Computed values

W (Im-3m), step edge parallel to [01-1] (vicinal tilt toward (111)) between (211) terraces, vicinal model: unreconstructed (855), single-height steps, terrace width = 11.8 Å by LDA on rescaled PBEsol geometries (remark: such dipoles came out smaller than the few measured ones) -> step dipole moment per period (positive if it lowers the work function) 0.159 D
the aqueous oxidation of the Si-H bond of SiH2(GeH3)-H (a cluster model of SiGe) by ClO⁻, 3 further explicit waters, etchant at 1 mol/L, multistep oxidation by ωB97M-V/SMD//B3LYP-D4 (remark: this method missed its lab check) -> Gibbs energy of the reactant complex relative to the separated reactants (25 °C) 30.3 kJ/mol, Gibbs energy of the first transition state relative to the separated reactants (Si-O forms, 25 °C) 44.3 kJ/mol, Gibbs energy of the intermediate relative to the separated reactants (adduct, 25 °C) 40.5 kJ/mol, Gibbs energy of the second transition state relative to the separated reactants (H-O forms, Si-H breaks and O-Cl breaks, 25 °C) 93.3 kJ/mol, Gibbs energy of the product complex relative to the separated reactants (25 °C) -370.5 kJ/mol
3C-SiC (F-43m) with Mn on 3.12% of the C sites (1.5×10²¹ cm⁻³), periodic array of neutral dopants, at the undoped r2SCAN lattice, site symmetry m, no spin-orbit coupling by HSE06 on r2SCAN geometries (remark: not checked against measurements; another form is close in energy, and other methods may prefer it) -> magnetic moment per dopant 1 μB, magnetic moment on Mn 1.46 μB, magnetic moment on Mn's neighbors -0.18 μB
alpha-Al2O3 (R-3c), germanium-oxygen pair (Ge_{Al}–O_{i}), ground-state configuration in each charge state by HSE06 hybrid DFT (remark: the pair may not be bound; not checked against measurements) -> transition level above the valence band top at a hydrostatic volume change of -1.5% (+1/-1) 3.749 eV, transition level above the valence band top at a hydrostatic volume change of +1.5% (+1/-1) 3.730 eV, transition level above the valence band top at +2% biaxial strain in the (001) plane (+1/-1) 3.518 eV, transition level above the valence band top at -1% strain under uniaxial stress along [100] in the most favourable orientation (+1/-1) 3.746 eV, transition level above the valence band top at +1% strain under uniaxial stress along [100] in the most favourable orientation (+1/-1) 3.704 eV
polar orthorhombic HfO2 (Pca2_1), magnesium-silicon pair (MgHf–SiHf), charge -1, spin 1/2, about C1 symmetry, nucleus: Hf with 7 O at 2.09 to 2.22 Å, 3.58 Å from the atom with the most spin by PBEsol on HSE06 geometries (remark: this charge is never the stable one; the electron may be partly the host's own; the isotropic part lacks core polarization) -> isotropic ¹⁷⁷Hf hyperfine coupling a -8.75 MHz, axial ¹⁷⁷Hf hyperfine coupling b (A∥ = a + 2b) 0.23 MHz
CoSi2 (Fm-3m), unsupported Ø 0.6 nm nanowire with [100] axial orientation, made, Co4Si8 per period, 12 atoms in total by r2SCAN meta-GGA (remark: partly reconstructed from the ideal cut; magnetic here, unlike the bulk, perhaps spuriously) -> mean change in bond length on relaxing from the ideal cut -0.3 %
cubic Y2O3 (Ia-3), Cu on Y's site, charge +2, spin 1, on the Y site with 6 O at a mean 2.28 Å, about C1 symmetry, nucleus: O with 4 Y at 2.24 to 2.33 Å, 2.8 Å from the atom with the most spin by r2SCAN on HSE06 geometries (remark: a lower, rearranged state exists) -> quadrupole coupling eQVzz/h of ¹⁷O -1.32 MHz, net spin on the atom (in its Voronoi cell) 0.062 electrons
amorphous In-Ga oxide (In:Ga = 1:5), O atom (bonded to 1 In and 2 Ga; 1.76 Å from the defect) at interstitial H (charge +1; as a hydroxyl; nearest metals Ga at 2.5 Å, In at 2.6 Å, Ga at 2.6 Å, Ga at 2.7 Å and In at 2.8 Å) by LAK on r2SCAN geometries (remark: such values missed their lab check; a learned potential made the glass) -> quadrupole coupling C_Q of ¹⁷O 4.66 MHz
gas-phase oxidative addition of N2H4 to CoCl2 to form Co(NH2)2Cl2 by ωB97X-D3(BJ) (remark: a ground state's spin is unsure) -> N-N distance (broken bond, in the product) 2.87 Å, N-N Mayer bond order (broken bond, in the product) 0.06, Co-N distance (shorter new bond in the product) 1.92 Å, Co-N Mayer bond order (shorter new bond in the product) 0.74, Co-N distance (longer new bond in the product) 1.93 Å, Co-N Mayer bond order (longer new bond in the product) 0.72
HfB2 (P6/mmm), Re on Hf's site, rich limits set by the pure elements or spontaneous vacancies, ignoring other compounds by optB86b-vdW on r2SCAN geometries (remark: not checked against measurements; may not be converged with the cell's size) -> solution energy (Hf-rich, Re from bulk Re) 4.02 eV, solution energy (B-rich, Re from bulk Re) 0.90 eV
dissociation of adsorbed MoOCl4 into MoOCl3* and Cl* on Si-terminated MoSi2(112) (tetragonal phase) bearing 6.5 CH3 per nm², 1.24 nm² surface supercell by rev-vdW-DF2 (remark: this method missed its lab check on clean surfaces' barriers; the layer has a lower arrangement that the search missed; the barrier may be too high, as the path starts above the reactants' lowest state; the surface itself rearranges; the layer rearranges into a higher form than its reference, and a lower one may exist; may include a further rebuilding of the surface) -> energy of the transition state less that on the clean surface, both relative to the gas 1.81 eV
TaN (P-6m2), nitrogen-site antimony (SbN), rich limits from the elemental reference phases or the onset of spontaneous vacancy formation, neglecting secondary compound phases by optB86b-vdW on r2SCAN geometries (remark: not checked against measurements) -> solution energy (Ta-rich, Sb from bulk Sb) 8.36 eV, solution energy (N-rich, Sb from bulk Sb) 11.03 eV
amorphous InGaZnO4 with one added Pt atom, charge state +4, averaged over the lowest-energy site in each cell by r2SCAN meta-GGA (remark: a learned potential made the glass) -> Bader charge of Pt 1.54 e, net spin moment 0.0 μB
bare Pt(111), ordered monolayer of the phosphonic acid C6H2F5O3P (R-PO(OH)2 → RPO3H* + ½ H2, R = pentafluorophenyl) by r2SCAN+rVV10 on rev-vdW-DF2 geometries (remark: not checked against measurements; a small difference, which magnifies errors; at one density or more, includes a rearrangement of the surface) -> reaction energy per added molecule (on going from 3.00 to 3.75 per nm², negative if favourable) -2.4 eV, reaction energy per added molecule (on going from 3.75 to 4.28 per nm², negative if favourable) -1.1 eV
amorphous Ga-Zn oxide (Ga:Zn = 1:1), O atom (bonded to 1 Ga and 2 Zn; 3.27 Å from the defect) at interstitial H (charge -1; as a hydroxyl; nearest metals Ga at 2.5 Å, Zn at 2.6 Å, Zn at 2.8 Å, Zn at 2.8 Å and Ga at 3.1 Å) by HSE06 on r2SCAN geometries (remark: such values missed their lab check; a learned potential made the glass; metals trap two of the electrons; includes a lasting rearrangement of the glass) -> quadrupole coupling C_Q of ¹⁷O 4.55 MHz
AuAl2 (Fm-3m), Zr migration by the vacancy mechanism, on Al's site, paired with a vacancy of Al by r2SCAN meta-GGA (remark: not checked against measurements; activation energies built on it missed their lab check) -> migration barrier (in all three dimensions) 1.02 eV, top of the highest hop in which the guest moves (above the lowest guest-vacancy pair) 0.68 eV